Computed values

When Li4PdHg2Cd [I4/mmm, #139] is calculated with PBEsol, quasi-harmonic to first order, the average Grüneisen parameter at 300 K (PBEsol) is 2.24 and the PBEsol thermal pressure coefficient at 300 K is 5.27 MPa/K.